hydroxylated monoclinic ZrO2(-111), with 4.5 bridging OH per nm², surface O atom (bonded to 3 Zr, and to Hf of the adsorbate; 0.8 Å below the adsorbate-free surface's top heavy atom) beside intact adsorbed Hf(NMe2)4, coverage 0.75 per nm²; r2SCAN ΔSCF on r2SCAN+rVV10 geometries (remark: its lab check passed, but had no case like this; a bond of the surface opens); core-level O 1s binding energy (from the vacuum level of the adsorbate-free surface, calibrated to one measured line): 534.63 eV; core-level O 1s binding-energy shift (relative to the substrate's own line): -0.03 eV; initial-state part of the O 1s shift (relative to the substrate's own line): 0.03 eV; final-state (screening) part of the O 1s shift (relative to the substrate's own line): -0.06 eV
clean (111) surface of Cu<sub>2</sub>O, surface O atom (bonded to 3 Cu, and to Al of the adsorbate; 0.4 Å below the adsorbate-free surface's top heavy atom) beside reacted AlMe2(OiPr) (split into C4H10AlO (on Cu and O) and CH3 (on O)), surface coverage 0.81 nm⁻²; PBEsol ΔSCF on r2SCAN+rVV10 geometries (remark: its lab check passed, but had no case like this; another termination may be more stable; the surface is metastable, as it has a lower form; includes a rearrangement of the slab; other products may be lower); core-level O 1s binding energy (from the vacuum level of the adsorbate-free surface, calibrated to one measured line): 536.06 eV; core-level O 1s binding-energy shift (relative to the substrate's own line): 0.05 eV
clean (110) surface of GaAs, O atom (bonded to Ga and As of the surface; accepting an H bond from O) of reacted H2O2 (split into H2O (on Ga) and O (on As and Ga)), surface coverage 0.74 nm⁻²; r2SCAN ΔSCF on r2SCAN+rVV10 geometries (remark: its lab check passed, but had no case like this; other products may be lower); core-level O 1s binding energy (from the vacuum level of the adsorbate-free surface, calibrated to one measured line): 535.18 eV
InGaZnO<sub>4</sub> (amorphous, 6.9 surface OH per nm²), O atom (in F4HMoO; bonded to H and Mo, and to Ga of the surface) of the adsorbed product of the step O-MoF5* + H2O → O-MoF4(OH)* + HF (earlier: MoF6 binds at O-H and loses F as HF), surface coverage 0.86 nm⁻²; PBEsol ΔSCF on r2SCAN+rVV10 geometries (remark: its lab check passed, but had no case like this; one small patch, and a learned potential made the glass; the surface is metastable, as it has a lower form; the product may have lower forms); core-level O 1s binding energy (from the vacuum level of the adsorbate-free surface, calibrated to one measured line): 537.34 eV; core-level O 1s binding-energy shift (relative to the substrate's own line): 2.69 eV
α-cristobalite SiO<sub>2</sub>(101) surface with 2.4 OSi(CH3)3 and 2.4 OH groups per nm², O atom (in a molecule with no bond to the surface; bonded to H and O; donating an H bond to O; one of 2 alike) of intact adsorbed H2O2, surface coverage 0.61 nm⁻²; r2SCAN ΔSCF on r2SCAN+rVV10 geometries (remark: its lab check passed, but had no case like this; one of several forms of this termination; at best metastable, as a reacted form is lower; less sure, as electrons probably drifted into a level that the hole pulls down); core-level O 1s binding energy (from the vacuum level of the adsorbate-free surface, calibrated to one measured line): 538.42 eV; core-level O 1s binding-energy shift (relative to the substrate's own line): 1.15 eV; final-state (screening) part of the O 1s shift (relative to the substrate's own line): 0.23 eV
clean (111) surface of iridium, O atom (in C10H9Co2O4; bonded to C; O-C 1.17 Å; one of 2 alike) of reacted dicobalt hexacarbonyl tert-butylacetylene (split into C10H9Co2O4 (on Ir), 2 × CO (on Ir) and H (on Ir)), surface coverage 0.63 nm⁻²; RPBE ΔSCF on r2SCAN+rVV10 geometries (remark: its lab check passed, but had no case like this; other products may be lower); core-level O 1s binding energy (from the Fermi level, calibrated to one measured line): 530.91 eV
hydroxylated wz-ZnO(0001) (5.6 μ-OH nm⁻²), surface O atom (bonded to H and 2 Zn; accepting an H bond from O; 0.2 Å above the adsorbate-free surface's top heavy atom) beside the adsorbed product of the step O-H* + InMe2(dmp) → O-InMe(dmp)* + CH4 (dmp = 3-dimethylaminopropyl), surface coverage 0.92 nm⁻²; PBEsol ΔSCF on r2SCAN+rVV10 geometries (remark: its lab check passed, but had no case like this; the slab has an unscreened polarization field; the slab's own field lowers the top's lines by roughly 0.2 eV against the substrate's; the product may have lower forms); core-level O 1s binding energy (from the vacuum level of the adsorbate-free surface, calibrated to one measured line): 534.52 eV; core-level O 1s binding-energy shift (relative to the substrate's own line): 0.99 eV
bare monoclinic HfO2(-111), surface O atom (bonded to 3 Hf, and to Ta of the adsorbate; 1.0 Å below the adsorbate-free surface's top heavy atom; one of 2 alike) beside reacted TaF5 (split into F4Ta (on Hf and O) and F (on Hf)), coverage 0.76 per nm²; r2SCAN ΔSCF on r2SCAN+rVV10 geometries (remark: its lab check passed, but had no case like this; other products may be lower); core-level O 1s binding energy (from the vacuum level of the adsorbate-free surface, calibrated to one measured line): 535.54 eV; core-level O 1s binding-energy shift (relative to the substrate's own line): 0.06 eV; initial-state part of the O 1s shift (relative to the substrate's own line): -0.06 eV; final-state (screening) part of the O 1s shift (relative to the substrate's own line): 0.12 eV
clean (0001) surface of ruthenium, O atom (bonded to H and C, and to Ru of the surface) of intact adsorbed tBuOH, surface coverage 0.99 nm⁻²; RPBE ΔSCF on r2SCAN+rVV10 geometries (remark: its lab check passed, but had no case like this); core-level O 1s binding energy (from the Fermi level, calibrated to one measured line): 532.71 eV
Al<sub>2</sub>O<sub>3</sub> (amorphous, 7.2 surface OH per nm²), surface O atom (bonded to H and 2 Al; donating an H bond to O; 2.5 Å below the adsorbate-free surface's top heavy atom) beside intact adsorbed octafluorocyclobutane, surface coverage 0.90 nm⁻²; r2SCAN ΔSCF on r2SCAN+rVV10 geometries (remark: its lab check passed, but had no case like this; one small patch, and a learned potential made the glass; the surface is metastable, as it has a lower form; a bond of the surface opens); core-level O 1s binding energy (from the vacuum level of the adsorbate-free surface, calibrated to one measured line): 537.82 eV; core-level O 1s binding-energy shift (relative to the substrate's own line): 1.78 eV; initial-state part of the O 1s shift (relative to the substrate's own line): 1.25 eV; final-state (screening) part of the O 1s shift (relative to the substrate's own line): 0.53 eV
bixbyite Y<sub>2</sub>O<sub>3</sub> exposing an adsorbate-free (111) plane, O atom (bonded to C, and to Y of the surface) of intact adsorbed HCOOH, surface coverage 0.52 nm⁻²; r2SCAN ΔSCF on r2SCAN+rVV10 geometries (remark: its lab check passed, but had no case like this; at best metastable, as a reacted form is lower); core-level O 1s binding energy (from the vacuum level of the adsorbate-free surface, calibrated to one measured line): 535.35 eV; core-level O 1s binding-energy shift (relative to the substrate's own line): 1.54 eV; initial-state part of the O 1s shift (relative to the substrate's own line): 0.25 eV; final-state (screening) part of the O 1s shift (relative to the substrate's own line): 1.29 eV
hydroxylated hexagonal La<sub>2</sub>O<sub>3</sub>(0001) with a surface OH concentration of 10.0 × 10¹⁴ cm⁻², surface O atom (bonded to H and 2 La, and to C of the adsorbate; donating an H bond to O; 0.1 Å above the adsorbate-free surface's top heavy atom) beside intact adsorbed HCOOH, surface coverage 0.83 nm⁻²; HSE06 ΔSCF on r2SCAN+rVV10 geometries (remark: its lab check passed, but had no case like this; one of several forms of this termination; the surface is metastable, as it has a lower form; at best metastable, as a reacted form is lower; a bond of the surface opens; a little less sure, as it converged slowly); core-level O 1s binding energy (from the vacuum level of the adsorbate-free surface, calibrated to one measured line): 536.16 eV